DFT results

Fe–Y pair (neutral atoms, isolated), lowest electronic state identified / scalar-relativistic r2SCAN / energy of the highest occupied orbital at an internuclear distance of 0.6 Å -2.98 eV / energy of the highest occupied orbital at an internuclear distance of 0.7 Å -2.87 eV / energy of the highest occupied orbital at an internuclear distance of 0.8 Å -2.97 eV / energy of the highest occupied orbital at an internuclear distance of 0.9 Å -2.95 eV / energy of the highest occupied orbital at an internuclear distance of 1 Å -2.91 eV / energy of the highest occupied orbital at an internuclear distance of 1.1 Å -2.89 eV